Q: What does HSE06 give for the SrMgAu2Ge2 (11-20) surface [P-3m1] (t_film = 4.4 Å) (remark: doubtful: it includes the strain energy of another functional's geometry)?
A: The surface formation energy is 0.81 J m⁻².

Task: estimate the r2SCAN+rVV10 result for the Y2Ni3Cu (10-10) surface [P63/mmc] (t_film = 8.8 Å).
Answer: surface formation energy 1.62 J m⁻²

Task: estimate the r2SCAN result for the HfSnS3Se (1 1 0) surface [Imm2] (t_film = 5.2 Å).
Answer: surface formation energy 0.40 J m⁻²

Q: What does r2SCAN+D3(BJ) give for the Rb2AuCl (10-10) surface [R-3m] (t_film = 6.8 Å)?
A: The surface formation energy is 0.39 J m⁻².

Task: estimate the SevenNet-l3i5 (machine-learned potential) result for the Sc2In2GaN5 (0 1 0) surface [Immm] (t_film = 9.1 Å).
Answer: surface formation energy 0.72 J m⁻²

Q: What does r2SCAN+D3(BJ)-ATM give for the Ba4SrAu (0 1 0) surface [P21/m] (t_film = 16.7 Å)?
A: The surface formation energy is 0.38 J m⁻².

Q: What does PBEsol give for the LaFeSn3 (1 0 0) surface [I4mm] (t_film = 4.7 Å)?
A: The surface formation energy is 0.92 J m⁻².

Task: estimate the r2SCAN+D4 result for the Sr2LuBiO6 (0 1 0) surface [P21/c] (t_film = 8.9 Å).
Answer: surface formation energy 1.41 J m⁻²

Q: What does r2SCAN+D3(BJ)-ATM give for the Ag2SiAs2 (1 1 0) surface [I-42d] (t_film = 9.6 Å) (remark: doubtful: it includes the strain energy of another functional's geometry)?
A: The surface formation energy is 0.66 J m⁻².

Task: estimate the r2SCAN result for the ZnIr2Sn2 (0001) surface [P-3m1] (t_film = 11.0 Å).
Answer: surface formation energy 0.75 J m⁻²

Task: estimate the PET-MAD-S 1.6 (machine-learned potential) result for the CaIrGa3 (1 0 0) surface [I4mm] (t_film = 4.2 Å).
Answer: surface formation energy 1.00 J m⁻²

Task: estimate the optPBE-vdW result for the (100) surface of Cd4HgO5 [C2/m] (9.6 Å film) (remark: doubtful: it includes the strain energy of another functional's geometry).
Answer: surface formation energy 1.58 J m⁻²

Task: estimate the MACE-MPA-0+D3(BJ) (machine-learned potential) result for the AuCuGa2O4 (11-20) surface [P-6m2] (t_film = 4.5 Å).
Answer: surface formation energy 1.27 J m⁻²

Q: What does LDA give for the Pb5SnS6 (1 1 0) surface [P2/m] (t_film = 10.8 Å) (remark: doubtful: it includes the strain energy of another functional's geometry)?
A: The surface formation energy is 0.62 J m⁻².

Task: estimate the MACE-MPA-0 (machine-learned potential) result for the La6NbO12 (11-20) surface [R-3] (t_film = 10.2 Å).
Answer: surface formation energy 0.93 J m⁻²

Q: What does AM05 give for the ScAgCuIn (1 1 0) surface [F-43m] (t_film = 9.2 Å) (remark: doubtful: it includes the strain energy of another functional's geometry)?
A: The surface formation energy is 1.44 J m⁻².